Within hybrid DFT (HSE06), Bi8CuSi7O28 (#1) is found to have a calculated Eg of 0.6 eV. Within r²SCAN+rVV10, In4SbS3 (#139) is found to have a calculated Eg of 0.0 eV.